One impact of a neutral 25 eV Ar atom on amorphous SiO2 with 4.1 Si-CH3 per nm² (incident along the normal, aimed at a point 0.1 Å from the highest Si atom, on a line that passes 1.28 Å from H 1.7 Å above the top and 1.40 Å from C 0.8 Å above the top, slab at 0 K) was studied in r²SCAN molecular dynamics (remark: not checked against measurements; the total energy wasn't well conserved; one trajectory, not a mean; a learned potential made the glass), where its reflected Ar kinetic energy equals 3.46 eV and its reflected Ar energy as a percentage of its incident energy equals 13.8 %.
Within r2SCAN, Ni impurity at the Σ5 (210)[001] symmetric tilt grain boundary in face-centered cubic Cu (lowest-energy site, one solute atom per 0.86 nm²) is found to have a distance between the nickel solute and its closest copper neighbor of 2.40 angstrom, an atoms-in-molecules (AIM) charge of the Ni solute atom of -0.08 e and a volume of the Voronoi polyhedron around the Ni solute of 11.2 Å^3.
Within rev-vdW-DF2 on r²SCAN+rVV10 geometries, Ga (single atom) / free-standing pristine 1L InSe (remark: not checked against measurements; may not be converged) is found to have a ΔE‡ for passage through the sheet, relative to the landing site of 1.51 eV.
Within ωB97M-V//ωB97X-D3(BJ), the unimolecular decomposition GeBrI3⁻ → I⁻ + GeBrI2 in vacuum (remark: not checked against measurements) is found to have a dissociation energy D_0 of 1.90 eV.
An O atom (neighbours Ga at 1.84 Å (which has 5 O), Zn at 1.93 Å (4 O), In at 2.12 Å (6 O); 2.38 Å from the defect) at interstitial H (charge 0; as H on metal; nearest metals Zn at 1.7 Å, Zn at 1.9 Å, In at 2.7 Å, Ga at 3.1 Å and In at 3.3 Å) in amorphous phase of In-Ga-Zn-O with 3:1:2 cation stoichiometry was studied in LAK on r²SCAN geometries (remark: a learned potential made the glass; the structure isn't a minimum in HSE06; this form is never the stable one in HSE06), where its ¹⁷O a_iso equals -26.8 MHz, its principal ¹⁷O hyperfine coupling constant of smallest magnitude equals -8.4 MHz, its principal ¹⁷O hyperfine coupling constant of intermediate magnitude equals -8.7 MHz and its largest-magnitude principal value of the ¹⁷O hyperfine tensor equals -63.3 MHz.
Within rev-vdW-DF2//r²SCAN+rVV10, gaseous InFBr2 (remark: only r2SCAN+rVV10 has a lab check's verdict) is found to have a dimer formation energy from two monomers per dimer, negative if bound of -1.74 eV.
Within binary-encounter-Bethe (BEB) theory on Hartree-Fock orbitals with an ωB97M-V threshold, gaseous Ge(OH)(dmamp) (name: (1-dimethylamino-2-methyl-2-propoxo)(hydroxo)germanium) (remark: not checked against measurements) is found to have a maximum total electron-impact ionization cross section of 23.5 Å² and an electron impact energy at maximum σ_ion of 79 eV.
the CHI2 + Br channel of gas-phase CHBrI2 dissociation was studied in CCSD(T)//ωB97X-D3(BJ) (remark: not checked against measurements), where its BDE at 0 K equals 2.45 eV.
Within r2SCAN, hexagonal wurtzite AlN containing scandium on 16.7% of cation sites, arranged as whole columns along [0001] (σ = 0, Al40Sc8N48 supercell) is found to have a lattice parameter a of 3.184 angstrom and a c lattice parameter of 5.000 angstrom.
Si_Ru at the unstable stacking fault along the 1/3[-12-10] slip path on (10-10) in ruthenium (space group No. 194) was studied in RPBE on r²SCAN geometries (remark: not checked against measurements), where its segregation energy at the site closest to the fault plane (negative = bound) equals -0.276 eV and its segregation energy at the lowest-energy site near the fault (negative = bound) equals -0.681 eV.
An In atom (bonded to 5 O; 3.17 Å from the defect) at an O vacancy holding two H (charge 0; as two H on metals; the missing O was bonded to 1 In, 1 Ga and 1 Zn; nearest metals Zn at 2.1 Å, In at 2.1 Å, Zn at 2.7 Å, Ga at 3.0 Å and Ga at 3.1 Å) in amorphous InGaZnO4 generated with a cooling rate of 3 K/ps was studied in HSE06 on r²SCAN geometries (remark: such values missed their lab check, which had only other elements; a learned potential made the glass), where its ¹¹⁵In C_Q equals 297 MHz.
Within HSE06 on r²SCAN geometries, an O atom (bonded to 2 In and 2 Zn at 1.90 to 2.22 Å) in a-In-Zn-O (cation ratio In:Zn = 1:3) (quenched structure 1, no defects) (remark: such values missed their lab check; a learned potential made the glass) is found to have a ¹⁷O quadrupole coupling constant (C_Q) of 1.21 MHz.
the asymmetric 44.4° grain boundary (1 -11 5)/(-1 -1 1) (Σ21) in CsCl-type RuAl was studied in PBEsol + Landauer transport (remark: the same calculation in r2SCAN missed its lab check on pure metals' clean boundaries; a form of nearly equal energy has another resistance; may not be converged), where its RA product equals 1.37 fΩ m², its mean electron reflectance with the (1 -11 5) grain as the incident side equals 64.6 %, its mean electron reflectance with the (-1 -1 1) grain as the incident side equals 65.8 % and its Landauer–Büttiker conductance per unit area equals 0.4743 ×10¹⁵ S/m².
a free-standing θ-Al2O3(001) slab (C2/m) with 4 cation layers (bare slab, Miller indices for a 11.8 × 2.9 × 5.6 Å cell) was studied in PBEsol on r²SCAN+rVV10 geometries (remark: not checked against measurements), where its energy of the crystal that it was cut from relative to the bulk α (corundum, R-3c) phase equals 94.7 meV per cation.
MoO2Br2(a) → MoOBr2(a) + O(a) on the Mo(110) surface with a preadsorbed oxygen density of 6.2 atoms/nm² (A = 1.12 nm²) was studied in RPBE//rev-vdW-DF2 (remark: the layer rearranges into a higher form than its reference, and a lower one may exist), where its E_TS relative to the gas-phase reactant equals -1.41 eV and its difference in gas-referenced transition-state energy between the covered and clean surfaces (covered − clean) equals 1.57 eV.
a single Mo atom adsorbed on a pseudomorphic Cu bilayer on Rh(111) was studied in RPBE (remark: not checked against measurements; the adatom is metastable, as it's lower once it enters or rearranges the surface; functionals disagree on its spin; the added element's arrangement is assumed), where its ΔE_hop, easy direction equals 0.005 eV.
the reaction Ir(CH2CHCH2)2* + H* → Ir(CH2CHCH2)* + CH3CHCH2* on Al/Ir-terminated IrAl(110) was studied in harmonic transition-state theory on rev-vdW-DF2 (remark: this method missed its lab check on barriers; a bond is so stretched that an adsorbate may be little more than its pieces; the path may not begin at the reactant's pose), where its log10(k_f/s⁻¹) at 200 °C, per site at unit coverages equals 3.3, its log10(k_f/s⁻¹) at 300 °C, per site at unit coverages equals 5.0 and its log10(k_f/s⁻¹) at 400 °C, per site at unit coverages equals 6.1.
The N_O-N_O associate in anatase titanium dioxide (most stable geometry for each charge state) was studied in r2SCAN (remark: not checked against measurements), where its defect relaxation volume in charge state +4 at E_F = E_VBM equals 17.7 Å^3, its V_rel (q = +4, E_F = CBM) equals 15.5 Å^3, its biaxial strain coefficient of the formation energy ((001) plane, tensile strain positive) in charge state +4, Fermi energy at the valence-band maximum equals -153 meV/% and its linear coefficient of E_f(ε) for uniaxial stress in the [100] direction, ε > 0 in tension, charge state +4, ε_F at the VBM equals -62 meV/%.
Interstitial Zn in diamond cubic Si (space group Fd-3m) (in its lowest form at each charge) was studied in HSE06, where its ΔE^f (q = 0, hydrostatic, ΔV/V_0 = -1.5%) equals 95 meV, its ΔE^f (q = 0, hydrostatic, ΔV/V_0 = +1.5%) equals -94 meV, its formation energy at -2% (001) biaxial strain relative to the unstrained crystal, q = 0 equals 120 meV, its formation energy at +2% (001) biaxial strain relative to the unstrained crystal, q = 0 equals -202 meV, its ΔE_f (q = 0) at -1% strain under uniaxial stress along [110] equals 30 meV and its ΔE_f (q = 0) at +1% strain under uniaxial stress along [110] equals -45 meV.
the Σ3 (11 11 -4)/(1 1 16)[1-10] asymmetric tilt grain boundary in bcc W was studied in PBEsol (remark: not checked against measurements), where its separation energy equals 6.35 J m⁻².
the reaction SiClF* → SiF* + Cl* on Si-terminated NiSi2(111) was studied in optB88-vdW//rev-vdW-DF2 (remark: the same calculation in rev-vdW-DF2 missed its lab check), where its reaction barrier measured from the adsorbed reactant equals 0.29 eV.
an isolated pair of neutral Zn and Tc atoms (lowest electronic state found, relative to the separate atoms) was studied in scalar-relativistic r²SCAN (remark: not checked against measurements; r2SCAN's free Tc atom has a configuration that isn't the lowest in CCSD(T)), where its interaction energy at a separation of 1.6 Å equals 9.296 eV, its interaction energy at a separation of 1.8 Å equals 3.383 eV, its interaction energy at a separation of 2 Å equals 1.007 eV, its interaction energy at a separation of 2.2 Å equals -0.155 eV and its interaction energy at a separation of 2.4 Å equals -0.586 eV.
Within r²SCAN+rVV10, layered hexagonal GaN doped with 66.7 cat% Sc, held flat (zero pressure, one Sc32Ga16N48 SQS) is found to have a lattice parameter a of 3.583 angstrom and a c lattice parameter of 4.496 angstrom.
Within ωB97M-V//ωB97X-D3(BJ), the dissociation of gas-phase SiHFBr2⁺ into SiFBr2⁺ and H (remark: not checked against measurements) is found to have a dissociation energy D_0 of 1.17 eV.
The reaction Si-O + HF → Si-F + H-O of one molecule with one Si-O bond in methyl-terminated OSG (SiCOH) with Me/Si ≈ 0.33 (Si30C10O55H30 cell) (for one representative 1.61 Å Si–O bond, attacked Si coordinated by 4 O, leaving O by 2 Si, Si–O–Si angle 132°) was studied in r²SCAN+rVV10 (remark: barely checked against measurements; the glass is a bond-switching model; probably about 0.2 eV too low, to judge by coupled cluster on molecules; the highest of 2 saddles), where its energy of the activated complex relative to the free gas and the bare glass equals 0.93 eV and its reaction barrier measured from the molecule's most stable state beside the bond equals 1.38 eV.
gaseous CO2 (name: carbon dioxide) was studied in binary-encounter-Bethe (BEB) theory on Hartree-Fock orbitals with an ωB97M-V threshold (remark: not checked against measurements), where its electron-impact total ionization cross section (TICS) at 200 eV equals 3.36 Å², its electron-impact total ionization cross section (TICS) at 500 eV equals 2.16 Å² and its electron-impact total ionization cross section (TICS) at 1000 eV equals 1.36 Å².
Within r²SCAN with HSE06 band edges, the point defect Pd_i in cubic yttrium oxide (space group No. 206) (remark: a further charge may be stable; a lower state may be missing) is found to have a highest thermodynamically stable charge state of 4 e.
The etch step COF2(g) → COF (on 1 O and 1 Zn) + F (on 2 Zn) (COF2 breaking its C-F bond) on clean wurtzite ZnO(10-10) surface (in-plane cell area of 1.34 nm²) was studied in r²SCAN+rVV10 (remark: not checked against measurements; the path starts from an adduct; the saddle covers only a later part of the step), where its E_a (from the adsorbed state) equals 0.14 eV and its transition state energy E_TS referenced to the free reactants equals -1.35 eV.
The inclusion of four hexagonally stacked layers on (111) in GaN (space group F-43m) (both faces together) was studied in r2SCAN (remark: not checked against measurements), where its planar fault energy equals -102 mJ/m² and its unrelaxed fault energy equals -101 mJ/m².
MgNi3B2 (space group No. 181) (r2SCAN-relaxed structure) was studied in LAK + Boltzmann transport with a constant relaxation time (remark: the same calculation in r2SCAN missed its lab check on Hall coefficients for a constant mean free path; so anisotropic that a polycrystal's value can lie far from the mean), where its initial slope dρ_H/dB of the ordinary Hall resistivity for B ∥ a at 295 K (negative if electron-like) equals 24.7 ×10⁻¹⁰ m³/C, its low-field ordinary Hall coefficient R_H at 295 K for B ∥ c equals -8.98 ×10⁻¹⁰ m³/C and its direction-averaged ordinary low-field Hall coefficient R_H at 295 K (negative for electrons) equals 13.5 ×10⁻¹⁰ m³/C.
The reaction P=O + HF → P(F)-OH of one molecule with one P=O bond in PSG with a cation fraction P/(P + Si) of 1/9 (model Si32P4O74) (mean from a sample of 3 typical bonds) was studied in r²SCAN+rVV10 (remark: barely checked against measurements; the glass is a bond-switching model; probably about 0.2 eV too low, to judge by coupled cluster on molecules), where its energy of the activated complex relative to the free gas and the bare glass equals 0.50 eV and its reaction barrier measured from the molecule's most stable state beside the bond equals 1.23 eV.
The reaction HfCp2Cl2 → Hf(C5H5)Cl2* + C5H5* (HfCp2Cl2 = dichlorobis(cyclopentadienyl)hafnium) on bare (100) face of TiN (supercell area of 1.16 nm²) was studied in r²SCAN+rVV10 (remark: this method missed its lab check on barriers; the path was followed in a higher electronic state), where its activation barrier relative to the adsorbed state equals 1.22 eV and its ΔE_TS (vs. separated reactants) equals -0.10 eV.